Simulation summary

Q: What does r²SCAN give for Mg₆NbO₈ (Pmma, no. 51)?
A: The B0 is 158 GPa.

Q: What does r²SCAN give for Zn₂TiGeN₄ (I4̄, no. 82)?
A: The B0 is 179 GPa.

Task: estimate the r²SCAN result for LiCoBeSi (F4̄3m, no. 216).
Answer: B0 145 GPa

Q: What does r²SCAN give for RuBe₄Si (F4̄3m, no. 216)?
A: The B0 is 199 GPa.

Task: estimate the r²SCAN result for Ba3Nb3O6(BO3)2 (P-62m).
Answer: B0 147 GPa

Q: What does r²SCAN give for Ba₄IrO₆ (R3̄c, no. 167)?
A: The B0 is 88 GPa.

Q: What does r²SCAN give for LiYMgF6 (P312)?
A: The B0 is 81 GPa.

Task: estimate the r2SCAN+rVV10 result for CsRbInSb₂ (Cmcm, no. 63).
Answer: B0 15 GPa